Computed values

Crystal, Symmetry, System, Functional, Remark, Result
CuFe2Sc5, "Fmmm, No. 69", -, r²SCAN, -, average DOS within approximately ±0.4 eV of the Fermi level 1.070 states/eV per atom
Y4As3Te, Pmmm, "neutral Te vacancy, 32-atom cell", GGA-PBEsol, -, average DOS within approximately ±0.4 eV of the Fermi level 0.278 states/eV per atom
InVTiC, "P-3m1, No. 164", "Va_C^{0} defect (next to 6 V), periodic cell with 32 atoms", GGA-PBEsol, -, average DOS within approximately ±0.4 eV of the Fermi level 0.552 states/eV per atom
L10 VIr, P4/mmm, "W substituting for V, 1 in 16", WC, -, average DOS within approximately ±0.4 eV of the Fermi level 1.041 states/eV per atom
D022 Al3V, -, "Zr_Al defect (site 1 of 2), 1 of 27 replaced", r²SCAN, "doubtful: the average over energy may be far from the value at the Fermi level itself, and can even change the other way", average DOS within approximately ±0.4 eV of the Fermi level 0.292 states/eV per atom
HfCo5, F-43m, "neutral Hf vacancy, 24-atom cell", MGGAC, -, average DOS within approximately ±0.4 eV of the Fermi level 0.912 states/eV per atom; spin polarisation in the vicinity of the Fermi level -58.43 %; total spin magnetic moment of the cell 33.4 μ_B; maximum local spin moment 2.050 μ_B
CuMnY2C, "P4/mmm, No. 123", "v_Cu^{0} defect, periodic cell with 30 atoms", GGA-PBEsol, not the ground state, average DOS within approximately ±0.4 eV of the Fermi level 0.850 states/eV per atom; spin polarisation in the vicinity of the Fermi level -42.79 %; total spin magnetic moment of the cell 8.704 μ_B; maximum local spin moment 1.528 μ_B
ZnHf3O, "Cmcm, No. 63", -, HSE, -, average DOS within approximately ±0.4 eV of the Fermi level 0.409 states/eV per atom
Ag4La3Ba, "P4/mmm, No. 123", "In_Ag defect, 1 of 16 replaced", r²SCAN, -, average DOS within approximately ±0.4 eV of the Fermi level 0.865 states/eV per atom
Al3Ni4Hf, "R-3m, No. 166", -, SOGGA, -, average DOS within approximately ±0.4 eV of the Fermi level 0.529 states/eV per atom
ZnCoRhTa, "F-43m, No. 216", "Ta_Co^{0} defect, periodic cell with 32 atoms", BEEF-vdW, -, average DOS within approximately ±0.4 eV of the Fermi level 0.645 states/eV per atom; spin polarisation in the vicinity of the Fermi level 7.48 %; total spin magnetic moment of the cell 4.103 μ_B; maximum local spin moment 0.723 μ_B
CoZr2, "I4/mcm, No. 140", -, vdW-DF3-opt1, -, average DOS within approximately ±0.4 eV of the Fermi level 1.140 states/eV per atom